Computed values

Nb2Ti2CN3 [Cmmm], -2.25% [001] uniaxial strain; DFT-PBEsol; longest distance from N to its first shell of neighbours 2.236 Å; mean transverse strain 0.696 %